First-principles data

Calculations on the initial uptake of MoO2Cl2 after the inhibitor hexafluoroacetylacetone (enol) (100 Pa; a layer with a one-molecule gap in each cell wherever it stays) on bare Mo(110) versus amorphous Si3N4 with 4.3 NH2 and 4.3 NH per nm² (precursor at 10 Pa) with transition-state theory on rev-vdW-DF2//r2SCAN+rVV10 (no better than guessing on published processes) (remark: this method missed its lab check on sticking probabilities; first steps on ideal surfaces, not a film's selectivity; one patch of a glass that a learned potential made; the slab has a lower form; this approach missed its lab check on selectivity; uptake on Mo(110) may be too high; uptake on Si3N4 is rough) yield an orders of magnitude by which uptake on Mo(110) is faster than on Si3N4 at 250 °C of 6.0, an orders of magnitude by which uptake on Mo(110) is faster than on Si3N4 at 400 °C of 5.6 and an orders of magnitude by which uptake on Mo(110) is faster than on Si3N4 at 550 °C of 5.3.